DFT results

Compound & Space group & lab value & Method & Formation energy [eV/atom] \\
\hline
Sr₃Sn₂N₂ & I4/mmm, #139 & - & r2SCAN meta-GGA & -0.71 \\
Li3NpAs2 & P-3m1 & - & r2SCAN meta-GGA & -1.05 \\
K2YNpTe4 & P2/m & - & r2SCAN+rVV10 & -1.55 \\
Cs₂RbPO₄ & Imm2, #44 & - & r2SCAN meta-GGA & -2.31 \\
dicopper tin trisulfide (Cu₂SnS₃) & Cmc2₁, #36 & Cu2SnS3 (phase not stated): formation enthalpy -263.79 kJ/mol (298 K, from measured reaction enthalpy plus reference data) & r2SCAN meta-GGA & -0.41 \\
Pa₂Np₂S₇ & Cm, #8 & - & r2SCAN meta-GGA & -2.03 \\
Nb5VMn4 & P4/mmm & - & r2SCAN meta-GGA & 0.03 \\
CaNi2Sn2 & P4/nmm & - & r2SCAN meta-GGA & -0.40 \\